Computed values

At the r2SCAN+rVV10 level, NbSeTe (space group P-3m1) (remark: doubtful) shows a density of states within about 0.4 eV of the Fermi energy of 0.722 states/eV per atom.

According to DFT-PBEsol, the C_{N} defect (next to 2 Ta and 4 W) in TaW2MoN4 (space group Amm2) (25% C doping) has a density of states within about 0.4 eV of the Fermi energy of 0.358 states/eV per atom.

At the r2SCAN+rVV10 level, the neutral v_{Sn} defect in TaSnSe4 (space group P-3m1) (simulation box of 24 atoms) shows a density of states within about 0.4 eV of the Fermi energy of 0.599 states/eV per atom.

At the DFT (LDA) level, the Zn_{Al} defect in NiAl (nickel monoaluminide) (space group R-3m) (substituted fraction x = 1/16) shows a density of states within about 0.4 eV of the Fermi energy of 0.504 states/eV per atom.

At the WC level, Heusler MnNi2Al shows a density of states within about 0.4 eV of the Fermi energy of 0.691 states/eV per atom, a spin polarization near the Fermi level of -31.73 % and a largest atomic spin magnetic moment of 3.199 μ_B.

At the DFT-PBEsol level, W2Co2BP (space group Pmn21) shows a density of states within about 0.4 eV of the Fermi energy of 0.618 states/eV per atom.

According to DFT (r2SCAN), the Ta_{W} defect in WB4 (tungsten tetraboride) (space group Immm) (1-in-6 doping, with +1.5% equibiaxial strain parallel to (001)) has a density of states within about 0.4 eV of the Fermi energy of 0.128 states/eV per atom.

According to DFT (LDA), a neutral N interstitial in Ga2NP (space group R3m) (28-atom cell) (remark: doubtful) has a density of states within about 0.4 eV of the Fermi energy of 0.167 states/eV per atom.

According to DFT-PBE, Pd3Pt5 (space group I4/mmm) (remark: doubtful) has a density of states within about 0.4 eV of the Fermi energy of 1.507 states/eV per atom.

At the DFT-PBE level, CrMoN2 (space group P3m1) shows a density of states within about 0.4 eV of the Fermi energy of 0.567 states/eV per atom.

According to DFT-PBEsol, the Ti_{Ta} defect in C11b TaNi2 (11.1% Ti doping) has a density of states within about 0.4 eV of the Fermi energy of 0.486 states/eV per atom.

At the DFT (LDA) level, the neutral v_{P} defect (next to 3 Al and 1 Ga) in AlGa3N2P2 (space group P3m1) (32-atom simulation cell, +2.4% equibiaxial strain parallel to (0001)) shows a density of states within about 0.4 eV of the Fermi energy of 0.097 states/eV per atom.